Simulation summary

Q: What does r2SCAN+rVV10 give for PCl₃ adsorbed at the bare (100) facet of TiN (coverage 0.86 per nm², reacted: split into PCl2 (on Ti) and Cl (on Ti), 1 P-Cl bond opened)?
A: The dispersion component of the adsorption energy from the nonlocal correlation functional is -0.49 eV.

Q: What does ωB97M-V//r2SCAN+rVV10 give for the reaction O-Hf(NEtMe)3* + OH → O-Hf(NEtMe)2(OH)* + NEtMe (ligand's substitution by a radical; following O-H* + Hf(NEtMe)4 → O-Hf(NEtMe)3* + HNEtMe; the grafted Hf is bonded to two O of the surface) on hydroxylated m-HfO₂(1̄11) (2.3 terminal OH nm⁻², 2.3 bridging OH nm⁻²) (A = 1.31 nm² per surface cell) (remark: not checked against measurements)?
A: The ΔE_rxn from the separated reactants to the separated products is -1.77 eV and the energy of reaction from isolated reactants to isolated products, at the best site identified is -1.90 eV.

Q: What does r2SCAN give for a Zn atom (bonded to 4 O at 1.90 to 2.04 Å) in amorphous InGaZnO4 (cooled at 270 K/ps) (defect-free, quenched sample 6) (remark: such values missed their lab check; a learned potential made the glass)?
A: The C_Q (e²qQ/h) of ⁶⁷Zn is 18.5 MHz and the quadrupolar asymmetry is 0.54.

Q: What does transition-state theory on r2SCAN+rVV10 give for the reaction Ru(tmm)(CO)3 → Ru(tmm)(CO)2* + CO* (Ru(tmm)(CO)3 = tricarbonyl(trimethylenemethane)ruthenium) at a full inhibitor layer of butylphosphonic acid (bound by BuPO3H2 → PC4H10O3* + ½ H2; 5.9 per nm²) on bare Mo(110) (1.54 nm² cell, gas at 10 Pa) (remark: not checked against measurements; a surface atom is drawn up, over an unknown barrier; from a constrained structure, not a true saddle; its electronic state is in doubt; the final products' energy is unknown; the inhibitors move aside, over an unknown barrier; with estimated vibrations)?
A: The common logarithm of the net per-site reaction rate in s⁻¹ at 150 °C, competition from other reactions ignored is -115.8, the common logarithm of the net per-site reaction rate in s⁻¹ at 250 °C, competition from other reactions ignored is -94.2 and the common logarithm of the net per-site reaction rate in s⁻¹ at 350 °C, competition from other reactions ignored is -79.5.

Q: What does r2SCAN give for interstitial F at the Σ3 (112)[1-10] symmetric tilt grain boundary in fluorite CoSi2 (solute coverage of one atom per 1.04 nm²) (remark: not checked against measurements; the fracture surfaces are metastable)?
A: The Rice-Wang change in work of separation per solute atom, solute at its most stable site on either fracture surface (negative if embrittling) is -2.41 eV, the change in work of separation per unit area (solute at its most stable site on either fracture surface) is -0.37 J/m² and the segregation energy at the free surface for the solute in its preferred site on either fracture surface, zero at an interstitial site in bulk CoSi₂ (negative = segregates) is -4.97 eV.

Task: estimate the rev-vdW-DF2 result for N on S's site in free-standing monolayer WS2 (2H) under 2% biaxial tension (remark: not checked against measurements).
Answer: zero-charge formation energy from gaseous N₂ and α-S 1.72 eV

Q: What does r2SCAN-D4//PBE0-D3(BJ) give for the gas-phase reaction SnI4 + HF → SnFI3 + HI (remark: not checked against measurements)?
A: The heat of reaction at 298 K (ΔH, negative if exothermic) is 44.9 kJ/mol.

Q: What does r2SCAN give for F at the O position neighboring Na at the Mg position in MgO (ground-state configuration in each charge state) (remark: not checked against measurements)?
A: The minimum principal component of the elastic dipole tensor for q = 0 (positive = expansive) is 4.0 eV, the intermediate principal elastic dipole component, charge 0 (sign convention: positive = expansive) is 6.4 eV and the largest eigenvalue of the defect force-dipole tensor at charge 0 (positive when the defect expands the lattice) is 6.4 eV.